DFT results

hybrid DFT (HSE06) predicts that Si on Al's site near the interface of amorphous Al2O3 on amorphous SiO2 (1.7 Å into the amorphous Al2O3 from interface 2, at a site bonded to 4 O) (remark: one site in one model; a metastable level; includes a wider rearrangement of the stack; not converged with the cell's size; an unsure charge correction; this method missed its lab check; includes rebonding) has a vertical charge transition level above the VBM of amorphous Al$_{2}$O$_{3}$ (charge 0 → -1) of 5.72 eV, a Franck-Condon relaxation energy in charge state -1 after the vertical transition from 0 of 2.11 eV, a vertical charge transition level above the VBM of amorphous Al$_{2}$O$_{3}$ (charge -1 → 0) of 0.75 eV, a Franck-Condon relaxation energy in charge state 0 after the vertical transition from -1 of 2.86 eV and a ΔQ (0/-1) of 18.7 amu^½ Å.